r2SCAN meta-GGA gives C2H7N3S2 in P-1 (remark: doubtful: it includes the strain energy of another functional's geometry) a formation enthalpy of 0.00 eV per atom. DFT (PBEsol) predicts that Al₅PtCo₂ in #139 has an elastic stiffness c33 of 163.8 GPa, an elastic stiffness c44 of 78.52 GPa, an isotropic Poisson ratio (VRH) of 0.334, a polycrystalline longitudinal sound velocity of 5.770 km/s, a transverse wave speed cT in a polycrystalline solid of 2.878 km/s and a ΘD (elastic) of 408.2 K. DFT (PBEsol) gives ordered Si₁.₅Ge₀.₅C in #8 (-1.5% biaxial strain in the (001) plane) a distance from C to its farthest first-shell neighbor of 2.043 Å and a strain component in the direction normal to (001) of 1.226 %. HSE06 hybrid DFT gives Co₂Pd₂Cu₃ in #44 a magnetization M of 0.71 Bohr magnetons per atom. GAM gives MnFe₃PtNi in #25 (at 2.5 GPa) a magnetization M of 2.17 Bohr magnetons per atom. M11 predicts that In5P2As2Sb in C2 has a calculated E_gap of 4.35 eV. HSE06+D3 predicts that C₈H₄N₂O₂ in #14 has a theoretical density of 1.540 g/cc, an average nearest-neighbor distance of 1.217 Å, a lattice constant a of 3.812 Å, a unit cell dimension b of 16.20 Å, a lattice constant c of 6.683 Å and a β angle of the conventional unit cell of 123.2 deg. LAK predicts that La2RhPt3Sn4 in P-4m2 (at 2 GPa) has a density of states within about 0.2 eV of the Fermi energy of 0.544 states/eV per atom. rVV10 gives C₆H₈N₁₀O₁₀ in #2 (-0.5% biaxial strain in the (001) plane) a conduction-band effective mass of 4.11 m0. DFT (PBEsol) predicts that Au₃PO₆ in #65 has a calculated E_gap of 0.00 eV. DFT (PBEsol) predicts that Co₄Pd in #139 (-0.75% biaxial strain in the (100) plane) has a density of states within about 0.2 eV of the Fermi energy of 1.059 states/eV per atom, a spin polarization near the Fermi level of -70.31 %, a largest on-site spin moment of 1.805 Bohr magnetons, a strain-induced change in total energy of 1.590 meV per atom and a ⟨σ∥⟩ (tension positive) of -3.242 GPa. HSE06 hybrid DFT predicts that Sc₃Pt₄Zn₂ in #12 has a calculated E_gap of 0.00 eV. DFT (PBEsol) predicts that MoIrAu in #11 has a bulk modulus of 283 GPa. r2SCAN meta-GGA predicts that TiMoSi₆C₈ in #160 (at 15 GPa) has a density of states within about 0.4 eV of the Fermi energy of 0.130 states/eV per atom. DFT (PBEsol) gives ordered Ba₀.₅Ca₀.₅Se₀.₅Te₀.₅ in #8 a conduction-band effective mass of 0.36 m0. SCAN gives Ru₃CuAl₄ in #65 (remark: doubtful: it includes the strain energy of another functional's geometry) a formation enthalpy of -0.84 eV per atom. r2SCAN meta-GGA gives VRuCoIn in P4mm a formation enthalpy of -0.18 eV per atom. HISS gives MnAlB in #12 (+3.6% biaxial strain in the (001) plane) a cell volume per atom of 10.4 Å^3/atom. PET-MAD-S 1.6 (machine-learned potential) predicts that vanadium aluminum carbide MAX phase (-1.6% biaxial strain in the (11-20) plane) has a strain-induced change in total energy of 7.365 meV per atom and a ⟨σ∥⟩ (tension positive) of -6.391 GPa. PBEsol+DMFT gives Zr2VS2Se4 in P3m1 a largest local d moment surviving at long times in the paramagnet of 1.060 Bohr magnetons, a largest instantaneous d-shell magnetic moment of 2.013 Bohr magnetons and a quasiparticle mass enhancement factor m*/mb of 1.958. r2SCAN meta-GGA predicts that NbWFe₂Co₈ in #115 (+1.5% biaxial strain in the (100) plane) has a magnetization M of 1.37 Bohr magnetons per atom. SevenNet-l3i5 (machine-learned potential) gives PbOsF₆ in #148 a cell volume per atom of 13.8 Å^3/atom. PET-OMat-S (machine-learned potential) predicts that MnCo₄In₃ in #166 (+1.5% biaxial strain in the (0001) plane) has a strain-induced change in total energy of 5.389 meV per atom and a ⟨σ∥⟩ (tension positive) of 3.916 GPa. BEEF-vdW predicts that LaTa₂Fe₃ in #123 (no spin) (remark: doubtful: it includes the strain energy of another functional's geometry) has a relative energy vs. the run started from ferromagnetic order of -0.02 meV per Fe atom. B3PW91 predicts that Sn₃As₄ in #215 (at 1 GPa) has a calculated E_gap of 1.59 eV. rMS-RPBEl gives TiW₂S₂Se₄ in #156 (remark: doubtful: it includes the strain energy of another functional's geometry) a formation enthalpy of -0.66 eV per atom. DFT (PBEsol) gives Ti₃VC₃ in #63 a ΘD (elastic) of 779.0 K. DFT (PBEsol) gives Sc₄ZrHg in #123 a density of states within about 0.2 eV of the Fermi energy of 1.463 states/eV per atom, a Hill-averaged shear modulus GH of 33.66 GPa, a VRH Young's modulus of 86.80 GPa, an elastic stiffness c11 of 113.8 GPa, an elastic stiffness c12 of 28.54 GPa and an elastic stiffness c13 of 59.97 GPa. r2SCAN+D3(BJ) gives C2H6Mg in P21/c a mh* (harmonic average over directions) of 2.161 m0. r2SCAN meta-GGA predicts that ordered Hg₀.₅Zn₀.₅Se in #8 (+0.75% uniaxial strain along [11-20]) has a strain-induced change in total energy of 0.210 meV per atom and a uniaxial tensile stress (negative in compression) of 0.400 GPa. r2SCAN meta-GGA predicts that In₄Ga₂N₃As₃ in #156 (+1.5% biaxial strain in the (0001) plane) has a density of states within about 0.4 eV of the Fermi energy of 0.113 states/eV per atom, a strain-induced change in total energy of 4.069 meV per atom and a ⟨σ∥⟩ (tension positive) of 2.147 GPa. BEEF-vdW predicts that ordered NbGa₀.₅Al₁.₅ in #166 has a cell volume per atom of 15.8 Å^3/atom.